Calculated properties

| compound | space group | system | method | calculated energy gap [eV] | lab value |
|---|---|---|---|---|---|
| SnHg3Se4 | I-42m | +1% strain applied along the [100] axis | MS-PBEl | 0.27 | - |
| FeSi2 | Cmce | - | hybrid DFT (HSE06) | 1.65 | band gap = 0.85 eV (β, direct) |